Within optB86b-vdW on r2SCAN geometries, palladium replacing molybdenum in Mo1 P1 (P-6m2) (chemical-potential range limited by precipitation of the pure elements or by vacancies forming spontaneously, without other compounds as competing phases) (remark: not checked against measurements) is found to have a solution energy of Pd under Mo-rich conditions, relative to bulk Pd of 1.69 eV and a solution energy of Pd under P-rich conditions, relative to bulk Pd of 0.32 eV. Within r2SCAN+rVV10, one H2O molecule in MgSiO3 (amorphous) (lowest-energy solute site in one amorphous cell, centred 2.22 Å from the nearest atom of the solute-free host, minimum solute–host separation r(H–O) = 1.68 Å) (remark: not checked against measurements; a learned potential made the glass; for the intact gas, which may also react with the glass) is found to have a ΔE_sol (free gas → dissolved state, negative if exothermic) of -1.40 eV and a vibrational zero-point contribution to the solution energy E_sol of 0.13 eV. Within rev-vdW-DF2 on r2SCAN+rVV10 geometries, one N2 molecule in GeS2 (amorphous) (lowest-energy solute site in one amorphous cell, centred 3.03 Å from the nearest atom of the solute-free host, minimum solute–host separation r(N–S) = 3.17 Å) (remark: not checked against measurements; a learned potential made the glass) is found to have a ΔE_sol (free gas → dissolved state, negative if exothermic) of -0.06 eV. The gallium interstitial in C1 Mo1 (P-6m2) was studied in RPBE on r2SCAN geometries (remark: not checked against measurements), where its heat of solution of Ga from bulk gallium equals 7.15 eV. B bound to the Ti vacancy in Si2 Ti1 (Cmcm) (B with 3 Si and 3 Ti neighbours, host Si off its lattice sites, vacancy formation included, μ_B from α-rhombohedral B, μ_Ti from elemental Ti) was studied in r²SCAN (remark: not checked against measurements), where its dissolution energy neglecting zero-point vibrations equals 4.47 eV. Within r²SCAN, the argon interstitial in N1 W1 (Pm-3m) (Ar replaces N and the displaced N goes off-lattice (lowest-energy site), 4 W/9 N neighbours, vs. Ar gas) (remark: not checked against measurements; the lowest interstitial has a host atom off its site, which may take a high barrier to reach; in the undisturbed crystal it would dissolve less, bind to vacancies much more strongly and perhaps move faster; the small cell strains the interstitial, raising its energy) is found to have a dissolution energy neglecting zero-point vibrations of 9.16 eV and a heat of solution with zero-point correction of 9.21 eV. an added Rh atom in a-SiCN:H (H content 21 at.%) (charge state +2, EF at midgap, averaged over the lowest-energy site of each cell) was studied in DD-PBE0 on r2SCAN geometries (remark: not checked against measurements; the glass is a bond-switching model; the guest binds to a flaw of the glass in some cells; the glass settled further in some cells; charge or spin leaves the guest in some cells; an electronic state is unsure), where its solution energy relative to a free Rh atom equals -2.34 eV. Within r²SCAN, F bound to the Ta vacancy in N6 Ta5 (P63/mcm) (most stable of the nonequivalent Ta vacancy sites, F with 2 Ta and 4 N neighbors, including vacancy formation, F uptake from HF with H2 evolution, Ta chemical potential set by pure Ta) (remark: not checked against measurements; the real crystal is probably full of vacancies, unlike this ideal one; a site further from the vacancy may bind it more) is found to have a dissolution energy neglecting zero-point vibrations of 2.25 eV and a heat of solution with zero-point correction of 2.22 eV. I bound to the Al vacancy in Al1 Os1 (Pm-3m) (I adjacent to 8 Os and 6 Al, including the cost of creating the vacancy, HI as I source with H2 as by-product, elemental reservoir for the removed Al) was studied in r2SCAN+rVV10 on rescaled r2SCAN geometries (remark: not checked against measurements), where its dissolution energy neglecting zero-point vibrations equals 4.62 eV and its heat of solution with the ZPE correction calculated in r2SCAN equals 4.65 eV. Within PBEsol on r2SCAN geometries, an extra Ni atom in amorphous Zn2SiO4 (charge 0, mean over cells' lowest sites) (remark: not checked against measurements; a learned potential made the glass; charge or spin leaves the guest in some cells) is found to have a heat of solution relative to bulk Ni of 1.55 eV and a solution energy relative to a free Ni atom of -3.90 eV. Vanadium replacing aluminum in Al1 N1 Ti2 (P63/mmc) was studied in PBEsol on r2SCAN geometries (remark: not checked against measurements), where its dissolution energy of V with elemental bulk V and Al as reference states equals 1.52 eV. B bound to the C vacancy in C1 Ta2 (P-3m1) (B coordinated by 6 Ta, vacancy formation energy included, referenced to α-rhombohedral B and elemental C) was studied in r²SCAN (remark: not checked against measurements), where its dissolution energy neglecting zero-point vibrations equals 0.60 eV. Within r2SCAN on r2SCAN+rVV10 geometries, one triplet O2 molecule in Sc2O3 (amorphous) (lowest-energy solute site in one amorphous cell, centred 1.01 Å from the nearest atom of the solute-free host, minimum solute–host separation r(O–Sc) = 2.21 Å) (remark: not checked against measurements; a learned potential made the glass; bonds of the glass change; the search can miss sites where the gas takes an electron or reacts; the gas is partly an ion, which semilocal DFT favours; some of the gas's spin passes to the glass) is found to have a ΔE_sol (free gas → dissolved state, negative if exothermic) of 1.67 eV. Within r2SCAN on r2SCAN+rVV10 geometries, one Ne atom in Ta2O5 (amorphous) (lowest-energy solute site in one amorphous cell, centred 2.82 Å from the nearest atom of the solute-free host, minimum solute–host separation r(Ne–O) = 2.83 Å) (remark: not checked against measurements; a learned potential made the glass) is found to have a ΔE_sol (free gas → dissolved state, negative if exothermic) of -0.03 eV. Within RPBE on r2SCAN geometries, Cd on Ni's site in Ni2Al3 (P-3m1) (rich limits set by the pure elements or spontaneous vacancies, ignoring other compounds) (remark: not checked against measurements) is found to have a solution energy of Cd under Ni-rich conditions, relative to bulk Cd of 2.57 eV and a solution energy of Cd under Al-rich conditions, relative to bulk Cd of 1.08 eV. Calcium replacing titanium in Al1 C1 Ti2 (P63/mmc) was studied in RPBE on r2SCAN geometries (remark: not checked against measurements), where its dissolution energy of Ca with elemental bulk Ca and Ti as reference states equals 3.16 eV.